PET-MAD-S 1.6+D3(BJ) (machine-learned potential) gives Zn2Be2Se3S in Cm a V/N of 18.7 Å3/atom.

BEEF-vdW predicts that In2Ge2Ga2Te3Se3 in Amm2 has a D(E) averaged from about 0.4 eV below to about 0.4 eV above E_F of 0.367 states/eV per atom.